{"compound": "RuCl₂(CO)(ads) on N-precovered Ru(0001) with an N areal density of 5.9 × 10^14 cm⁻²", "system": "surface cell area 1.02 nm²", "method": "rev-vdW-DF2", "remark": "the layer rearranges into a higher form than its reference, and a lower one may exist", "shortest bond from adsorbate Ru to surface Ru [Å]": 2.48, "shortest bond from adsorbate Cl to surface Ru [Å]": 2.45, "Ru-C bond length within the adsorbate [Å]": 1.88, "C-O bond length within the adsorbate [Å]": 1.16, "Ru-Cl bond length within the adsorbate [Å]": 2.37}